{"compound": "SrTaF7", "space_group": "P21/m", "method": "r2SCAN", "density ρ [g/cm³]": 5.66, "formation energy with respect to competing phases [meV/atom]": -102, "cohesive energy per atom [eV atom⁻¹]": 5.60}
{"compound": "tellurium dioxide", "space_group": "Pna21", "method": "r2SCAN", "ΔEf [eV atom⁻¹]": -1.01, "experimental value": "TeO2 (P41212): formation enthalpy -77.58 kcal/mol (291 K)"}
{"compound": "KLa2NbO6", "space_group": "C2/m", "method": "HSE06", "calculated Eg [eV]": 5.31}
{"compound": "K4IrO5", "space_group": "I4", "method": "r2SCAN", "density ρ [g/cm³]": 4.09, "cohesive energy per atom [eV atom⁻¹]": 3.82}